NbZn5 (space group Cmmm, no. 65)
functional: DFT-r2SCAN
maximum ρλ over the transport axes: 21.9 ×10⁻¹⁶ Ω m²

YFe8Al4 (space group I4/mmm)
functional: DFT-r2SCAN
maximum ρλ over the transport axes: 16.7 ×10⁻¹⁶ Ω m²
transport spin polarization: 55 %

Ru5GeSi4 (space group P4/mmm)
functional: DFT-r2SCAN
maximum ρλ over the transport axes: 20.4 ×10⁻¹⁶ Ω m²

Ti2NiGa3 (space group Pmm2, no. 25)
functional: DFT-r2SCAN
maximum ρλ over the transport axes: 52.4 ×10⁻¹⁶ Ω m²

Th7Rh3 (space group P63mc)
functional: DFT-r2SCAN
maximum ρλ over the transport axes: 27.3 ×10⁻¹⁶ Ω m²

Ag3In4 (space group P-3)
functional: DFT-r2SCAN
maximum ρλ over the transport axes: 19.3 ×10⁻¹⁶ Ω m²

Sr3Pd4In4 (space group Immm, no. 71)
functional: DFT-r2SCAN
maximum ρλ over the transport axes: 30.7 ×10⁻¹⁶ Ω m²

Hf2TiRh (space group P4/mmm, no. 123)
functional: DFT-r2SCAN
maximum ρλ over the transport axes: 21.7 ×10⁻¹⁶ Ω m²

Ba3Ir4Ge16 (space group I4/mmm, no. 139)
functional: DFT-r2SCAN
maximum ρλ over the transport axes: 31.9 ×10⁻¹⁶ Ω m²

ZrCrSi2 (space group Immm, no. 71)
functional: DFT-r2SCAN
maximum ρλ over the transport axes: 41.0 ×10⁻¹⁶ Ω m²

Y3CoAu (space group C2/m, no. 12)
functional: DFT-r2SCAN
maximum ρλ over the transport axes: 30.4 ×10⁻¹⁶ Ω m²

Ba2Pd4AuSb3 (space group P-4m2)
functional: DFT-r2SCAN
maximum ρλ over the transport axes: 33.6 ×10⁻¹⁶ Ω m²

Sr2InBi4 (space group I4/mmm, no. 139)
functional: r²SCAN+rVV10
maximum ρλ over the transport axes: 55.9 ×10⁻¹⁶ Ω m²

NbNiCuZn (space group P4mm, no. 99)
functional: DFT-r2SCAN
maximum ρλ over the transport axes: 11.6 ×10⁻¹⁶ Ω m²

La2Au4Ga3Ge (space group P-4m2, no. 115)
functional: DFT-r2SCAN
maximum ρλ over the transport axes: 24.2 ×10⁻¹⁶ Ω m²

IrPd3Ge4 (space group Pm, no. 6)
functional: DFT-r2SCAN
maximum ρλ over the transport axes: 36.8 ×10⁻¹⁶ Ω m²

BaPd4CuSb2 (space group R-3m)
functional: DFT-r2SCAN
maximum ρλ over the transport axes: 111 ×10⁻¹⁶ Ω m²

Ba2Pd5P (space group I4mm, no. 107)
functional: DFT-r2SCAN
maximum ρλ over the transport axes: 203 ×10⁻¹⁶ Ω m²

Ag5BiSe5 (space group C2/m)
functional: DFT-r2SCAN
maximum ρλ over the transport axes: 39.5 ×10⁻¹⁶ Ω m²

Y3AlN (space group Cmcm, no. 63)
functional: DFT-r2SCAN
maximum ρλ over the transport axes: 198 ×10⁻¹⁶ Ω m²

CaCu2In2 (space group C2/m)
functional: DFT-r2SCAN
maximum ρλ over the transport axes: 13.8 ×10⁻¹⁶ Ω m²

Hf2Zn3In (space group Fmmm, no. 69)
functional: DFT-r2SCAN
maximum ρλ over the transport axes: 19.7 ×10⁻¹⁶ Ω m²

Fe2Pd8Pt (space group Immm, no. 71)
functional: DFT-r2SCAN
maximum ρλ over the transport axes: 23.1 ×10⁻¹⁶ Ω m²
transport spin polarization: 56 %

Sr3Ir2Ge3 (space group Cmcm, no. 63)
functional: DFT-r2SCAN
maximum ρλ over the transport axes: 84.6 ×10⁻¹⁶ Ω m²